Computed values

According to r2SCAN+rVV10, GaCuI2Br2 (P1) has an average Cu Bader charge of 0.47 e, an average Ga Bader charge of 1.19 e, an average I Bader charge of -0.33 e and an average Br Bader charge of -0.50 e.